Computed values

Calculations on SrMg2Au2Si2 (space group R-3m) with r2SCAN yield an average DOS within approximately ±0.2 eV of the Fermi level of 0.197 states/eV per atom.

Calculations on CaCuO2 (space group Cmmm) (+1.5% uniaxial strain along [001]) with LDA yield an average DOS within approximately ±0.2 eV of the Fermi level of 0.270 states/eV per atom.

Calculations on HfNiSi2 (space group Cmcm) with optB86b-vdW yield an average DOS within approximately ±0.2 eV of the Fermi level of 0.191 states/eV per atom.

Calculations on Al6CoGe2 (space group P-6) (under uniaxial strain of -4.5% in the [11-20] direction, other dimensions fixed) with r2SCAN yield an average DOS within approximately ±0.2 eV of the Fermi level of 0.302 states/eV per atom, an energy difference ΔE with respect to the unstrained lattice of 15.43 meV per atom and an applied uniaxial stress (σ > 0 for tension) of -6.900 GPa.

Calculations on MnAgIn2Te4 (space group I-42m) (+1.5% biaxial strain in the (001) plane) with HSE06 yield an average DOS within approximately ±0.2 eV of the Fermi level of 0.298 states/eV per atom, a spin polarization P close to the Fermi level of -58.28 % and a highest spin magnetic moment among all atomic sites of 4.414 μ_B.

With r2SCAN, we obtain for Se5SrY4 (space group R-3m) (strained +1.5% in shear between [0001] and [1-100]) an average DOS within approximately ±0.2 eV of the Fermi level of 0.378 states/eV per atom, an energy difference ΔE with respect to the unstrained lattice of 1.056 meV per atom and a stress in shear of 0.901 GPa.

With HSE06, we obtain for NiTi2W3 (space group C2) an average DOS within approximately ±0.2 eV of the Fermi level of 0.512 states/eV per atom.

Calculations on AgAl2Cu3Pt2 (space group R3m) with optB88-vdW yield an average DOS within approximately ±0.2 eV of the Fermi level of 0.285 states/eV per atom.

With rev-vdW-DF2, we obtain for Pd6BBi2 (space group Fm-3m) an average DOS within approximately ±0.2 eV of the Fermi level of 0.522 states/eV per atom.

Calculations on AlIn2Sb3 (space group I4/mmm) (under uniaxial strain of +3% in the [110] direction) with PBEsol yield an average DOS within approximately ±0.2 eV of the Fermi level of 0.587 states/eV per atom, an energy difference ΔE with respect to the unstrained lattice of 6.804 meV per atom and an applied uniaxial stress (σ > 0 for tension) of 2.669 GPa.

Calculations on CoFeSi (space group P3m1) (ε_biax = +2% in the (11-20) plane) with MGGAC yield an average DOS within approximately ±0.2 eV of the Fermi level of 0.293 states/eV per atom, a spin polarization P close to the Fermi level of 52.58 % and a highest spin magnetic moment among all atomic sites of 2.936 μ_B.

With r2SCAN+rVV10, we obtain for PdScTi (space group P-62m) an average DOS within approximately ±0.2 eV of the Fermi level of 0.774 states/eV per atom.

Calculations on Mn2CuC (space group R-3m) (on the lattice of Mn2ZnC) with AM05 yield an average DOS within approximately ±0.2 eV of the Fermi level of 0.584 states/eV per atom, a ⟨vF⟩ of 2.774 10⁵ m/s, a spin polarization P close to the Fermi level of -13.24 % and a highest spin magnetic moment among all atomic sites of 2.494 μ_B.

Calculations on Rh3Ti (space group Pm-3m) (ε_biax = +3.6% in the (110) plane) with r2SCAN (remark: doubtful: the k-mesh, or the interpolation on it, may be too coarse) yield an average DOS within approximately ±0.2 eV of the Fermi level of 0.965 states/eV per atom.

Calculations on Cu4NbPt (space group F-43m) (ε_biax = +3.6% in the (001) plane) with HSE06 yield an average DOS within approximately ±0.2 eV of the Fermi level of 0.409 states/eV per atom.

With PBEsol, we obtain for Ag3In5 (space group Cm) (remark: doubtful) an average DOS within approximately ±0.2 eV of the Fermi level of 0.295 states/eV per atom.